- alpha-KrF2 (space group I4/mmm, no. 139): GLLB-SC (remark: doubtful: the differences between the cells may be largely numerical noise or rounding) CBM effective mass 3.09 m_0
- Sr3NbN3 (space group Cmcm, no. 63): HSE06 hybrid DFT CBM effective mass 0.74 m_0
- K3SeF (space group Pm-3m, no. 221): WC CBM effective mass 0.29 m_0
- KMg4Bi3 (space group R-3m): HSE06 hybrid DFT CBM effective mass 0.07 m_0
- C7H10O5 (space group P2_1, no. 4), pressure: 6 GPa: r2SCAN+D3(BJ) CBM effective mass 4.33 m_0
- InAl3AsSb3 (space group Amm2, no. 38): r2SCAN+D3(BJ) CBM effective mass 0.10 m_0
- Zn2In2N2SO (space group Pm, no. 6): r2SCAN meta-GGA CBM effective mass 0.07 m_0
- CsBe4As3 (space group P4/mmm, no. 123), [001] axis strained uniaxially by +3%: GLLB-SC CBM effective mass 0.39 m_0
- CaSi2O5 (space group C2/c, no. 15), cell parameters taken from CaGe2O5: mBJ CBM effective mass 0.46 m_0
- CsSn2Br5 (space group I4/mcm, no. 140), [110] axis strained uniaxially by -1.5%: r2SCAN meta-GGA (remark: doubtful) CBM effective mass 0.41 m_0
- Na2AuGaF6 (space group C2/m, no. 12), cell parameters taken from Ag2AuGaF6: HSE06 hybrid DFT CBM effective mass 0.77 m_0
- melilite-type Ca2ZnGe2O7: r2SCAN meta-GGA CBM effective mass 0.41 m_0